First-principles data

Formula & Case & Functional & Remark & Zr 3d5/2 relative binding energy (substrate line set to zero) [eV] \\
\hline
OH-terminated m-ZrO₂(-111) (4.5 bridging OH nm⁻²) & surface Zr atom (bonded to 6 O, and to N of the adsorbate; 1.2 Å below the adsorbate-free surface's top heavy atom) beside the adsorbed product of the step O-H* + SiH(NMe2)3 → O-SiH(NMe2)2* + HNMe2, θ = 0.75 nm⁻² & PBEsol ΔSCF on r²SCAN+rVV10 geometries & its lab check passed, but had no case like this; the product may have lower forms; less sure for a transition metal in a compound & 0.23 \\